Computed values

## Mo₂SeTe₃ in Pm, +3% [100] uniaxial strain, lateral dimensions fixed
DFT (LDA) results
N(E) within ~0.2 eV of EF: 0.402 states/eV per atom
strain energy per atom: 9.992 meV atom⁻¹
axial stress under uniaxial loading (tensile positive): 4.470 GPa

## H₂Pb₂SOI₂ in Cm
r2SCAN+rVV10 results
calculated bandgap energy: 2.17 eV

## NiY in Cmcm
DFT (r2SCAN) results
N(E) within ~0.2 eV of EF: 0.715 states/eV per atom
average electron speed at the Fermi level: 3.891 10⁵ m/s

## OsBeGe in I4mm, fixed BeOsSi cell
DFT (PBEsol) results
lowest q = 0 optical phonon frequency ν_opt (minus sign if imaginary): 206.6 cm^-1
average electronic part of the relative permittivity: 17.04
mean long-wavelength refractive index: 4.128

## K3LaY2Te6 in C2/m
DFT (PBEsol) results
calculated density: 4.683 g cm⁻³
⟨dNN⟩: 3.179 angstrom
unit cell dimension a: 7.784 angstrom
cell length b: 13.49 angstrom
lattice constant c: 8.511 angstrom
lattice angle β of the conventional cell: 107.8 deg

## Zr2ZnAl3 in P63/mmc
DFT (PBEsol) results
ρph(300 K) in the ab plane: 37.80 micro-ohm cm
e-ph resistivity at 300 K (I ∥ c): 21.79 micro-ohm cm
EPC constant λ: 0.173
electron MFP at 300 K: 8.044 nm

## Cd3Hg2S4Te in Imm2
N12 results
remark: without LO-TO splitting
ω_max(Γ): 270 cm^-1

## RbO₂Cl in Cmcm, (001) biaxial strain, ε = +0.5%
SevenNet-0 (machine-learned potential) results
remark: doubtful: it relaxed to a cell whose proportions differ from the given one's by over 8%
strain energy per atom: 0.091 meV atom⁻¹
average in-plane stress (σxx + σyy)/2 (tensile > 0): 0.131 GPa